In2 Li3 Rh1 (P-62m) was studied in r²SCAN, where its density equals 5.79 g/cm³ and its states at Fermi level equals 0.327 per eV per atom.

Within r2SCAN+rVV10, Rb2O (I41/amd) is found to have a density of 3.08 g/cm³, an energy above competing phases of 111 meV/atom and a cohesive energy of 2.52 eV/atom. Measurements on Rb2O (Fm-3m) find a density of 4 g/cm³. Measurements on Rb2O (cubic, Fm-3m) find a cohesive energy of 2.569 eV per atom (0 K).

Within r²SCAN, Hf2 Sn3 Zr3 (P63/mcm) is found to have a density of 9.15 g/cm³, an energy above competing phases of -14 meV/atom, a cohesive energy of 5.51 eV/atom and a states at Fermi level of 0.48 per eV per atom.

Within r2SCAN+U, F6 Sn1 V1 (R-3) is found to have a density of 3.91 g/cm³ and an energy above competing phases of 142 meV/atom.